Simulation summary

Compound & System & Functional & Remark & Result \\
\hline
the aqueous cleavage of the Ge-Si bond of GeH3-SiH3 (a cluster model of SiGe) by F⁻ with NH4⁺ & 3 further explicit waters, etchant at 1 mol/L, its parts already together, direct path with no adduct & ωB97M-V/SMD//B3LYP-D4 & this method missed its lab check; no saddle was found, so a constrained structure stands in for it & electronic energy of the first transition state relative to the separated reactants (Ge-F forms and Ge-Si breaks) 122.1 kJ/mol; electronic energy of the second transition state relative to the separated reactants (Ge-O forms) 118.6 kJ/mol \\
breaking of the germanium–silicon bond of Ge(SiH₃)₂(OH)-SiH₃, a cluster mimicking SiGe, by the F⁻ anion with the NH₄⁺ cation in water & direct reaction with 1 M pre-associated etchant without forming an adduct, 3 extra explicit solvent waters & ωB97M-V/SMD//B3LYP-D4 & this method missed its lab check; no saddle was found, so a constrained structure stands in for it & electronic energy of the first transition state relative to the separated reactants (Ge-F forms and Ge-Si breaks) 94.9 kJ/mol \\
the aqueous oxidation of the Ge-Si bond of GeH2(OH)-SiH3 (a cluster model of SiGe) by H2O2 with HF & 3 further explicit waters, etchant at 1 mol/L, its parts already together, multistep oxidation & ωB97M-V/SMD//B3LYP-D4 & this method missed its lab check; no saddle was found, so a constrained structure stands in for it & electronic energy of the first transition state relative to the separated reactants (Si-F forms) 28.4 kJ/mol \\
the aqueous cleavage of the Ge-Ge bond of GeH2(OH)-GeH3 (a cluster model of germanium) by NH2O⁻ & 3 further explicit waters, etchant at 1 mol/L, associative path & ωB97M-V/SMD//B3LYP-D4 & this method missed its lab check; no saddle was found, so a constrained structure stands in for it & electronic energy of the first transition state relative to the separated reactants (Ge-O forms) -26.6 kJ/mol \\